Task: estimate the PBE+D3(BJ) result for CuO [P42/mmc] (-2.25% biaxial strain in the (001) plane).
Answer: density of states within about 0.2 eV of the Fermi energy 0.558 states/eV per atom and ⟨v_F⟩ 2.986 10⁵ m/s

Q: What does AM05 give for intermetallic Mn2HgCd [Fm-3m, No. 225]?
A: The density of states within about 0.2 eV of the Fermi energy is 0.576 states/eV per atom, the ⟨v_F⟩ is 4.097 10⁵ m/s and the max. atomic spin moment m_s is 3.793 μB.

Q: What does rev-vdW-DF2 give for PtPd2 [I4/mmm]?
A: The density of states within about 0.2 eV of the Fermi energy is 2.082 states/eV per atom.

Task: estimate the GGA-PBEsol result for ZrTiSiGe [Pm] (+0.75% biaxial strain in the (001) plane).
Answer: density of states within about 0.2 eV of the Fermi energy 0.276 states/eV per atom, energy relative to the unstrained structure 1.186 meV/atom and ⟨σ_∥⟩ (tension positive) 1.887 GPa

Task: estimate the GGA-PBE result for intermetallic LaZn [Pm-3m, No. 221] (lattice parameters set to YZn values).
Answer: density of states within about 0.2 eV of the Fermi energy 0.900 states/eV per atom and ⟨v_F⟩ 5.141 10⁵ m/s

Task: estimate the GGA-PBE result for InSbO2 [R-3m] (on the lattice of InNbO2) (remark: doubtful).
Answer: density of states within about 0.2 eV of the Fermi energy 0.309 states/eV per atom and ⟨v_F⟩ 3.365 10⁵ m/s

Task: estimate the rev-vdW-DF2 result for copper barium fluoride (CuBaF3) [Pm-3m, No. 221] (remark: doubtful).
Answer: density of states within about 0.2 eV of the Fermi energy 0.144 states/eV per atom

Task: estimate the LAK result for Zn4As2S [P3m1, No. 156].
Answer: density of states within about 0.2 eV of the Fermi energy 0.046 states/eV per atom

Task: estimate the GGA-PBE result for tungsten germanide (WGe2) [I4/mmm, No. 139] (at 1.5 GPa).
Answer: density of states within about 0.2 eV of the Fermi energy 0.307 states/eV per atom and ⟨v_F⟩ 4.667 10⁵ m/s

Task: estimate the GGA-PBEsol result for vanadium molybdenum nitride (VMoN2) [P-6m2, No. 187] (under uniaxial strain of +1.5% in the [11-20] direction).
Answer: density of states within about 0.2 eV of the Fermi energy 0.496 states/eV per atom and ⟨v_F⟩ 4.046 10⁵ m/s

Q: What does GGA-PBEsol give for tetragonal WSi2 (under uniaxial strain of -1.5% in the [100] direction)?
A: The density of states within about 0.2 eV of the Fermi energy is 0.098 states/eV per atom.

Q: What does GGA-PBE give for a sheet of manganese bismuth aluminum telluride (MnBiAlTe4) (remark: doubtful)?
A: The density of states within about 0.2 eV of the Fermi energy is 0.136 states/eV per atom and the spin polarization ratio near the Fermi energy is 72.98 %.

Task: estimate the r2SCAN+D3(BJ) result for intermetallic BaAl4 [I4/mmm, No. 139].
Answer: density of states within about 0.2 eV of the Fermi energy 0.243 states/eV per atom

Q: What does r²SCAN give for TaWCSi [R3m, No. 160] ((0001) plane strained biaxially by -1%)?
A: The density of states within about 0.2 eV of the Fermi energy is 0.688 states/eV per atom and the ⟨v_F⟩ is 4.372 10⁵ m/s.

Task: estimate the rSCAN result for θ-Ni2Si [P6_3/mmc, No. 194].
Answer: density of states within about 0.2 eV of the Fermi energy 0.536 states/eV per atom

Q: What does GGA-PBE give for PbTaTe3 [P63/mmc]?
A: The density of states within about 0.2 eV of the Fermi energy is 0.584 states/eV per atom.

Q: What does GGA-PBEsol give for InH2F [P4/mmm, No. 123] (under uniaxial strain of -0.75% in the [001] direction)?
A: The density of states within about 0.2 eV of the Fermi energy is 0.068 states/eV per atom, the energy relative to the unstrained structure is 0.656 meV/atom and the uniaxial normal stress (compression negative) is -1.774 GPa.

Q: What does GGA-PBEsol give for intermetallic PdFe2Co [P-6m2, No. 187]?
A: The density of states within about 0.2 eV of the Fermi energy is 1.267 states/eV per atom, the ⟨v_F⟩ is 2.262 10⁵ m/s, the spin polarization ratio near the Fermi energy is -72.36 % and the max. atomic spin moment m_s is 2.682 μB.

Q: What does GGA-PBEsol give for Cr3MnGaAl [P4mm]?
A: The density of states within about 0.2 eV of the Fermi energy is 0.689 states/eV per atom.

Q: What does GGA-PBEsol give for intermetallic MgMo4Al [C2/m, No. 12]?
A: The density of states within about 0.2 eV of the Fermi energy is 0.770 states/eV per atom.

Q: What does GGA-PBEsol give for tungsten molybdenum oxide (WMoO6) [P4/mmm, No. 123] (at 8 GPa) (remark: doubtful)?
A: The density of states within about 0.2 eV of the Fermi energy is 0.075 states/eV per atom.

Q: What does TPSS give for barium platinum antimonide (BaPtSb) [P-6m2, No. 187]?
A: The density of states within about 0.2 eV of the Fermi energy is 0.655 states/eV per atom.

Q: What does GGA-PBEsol give for copper zinc oxide (CuZn4O5) [R3m, No. 160]?
A: The density of states within about 0.2 eV of the Fermi energy is 0.318 states/eV per atom, the spin polarization ratio near the Fermi energy is -28.61 % and the max. atomic spin moment m_s is 0.235 μB.

Task: estimate the GGA-PBE result for Zr2Si [R-3m].
Answer: density of states within about 0.2 eV of the Fermi energy 0.428 states/eV per atom, ⟨v_F⟩ 2.802 10⁵ m/s, G_Hill 33.20 GPa, polycrystalline Young's modulus (Hill) 89.26 GPa, elastic stiffness coefficient c11 117.5 GPa and elastic stiffness coefficient c12 85.97 GPa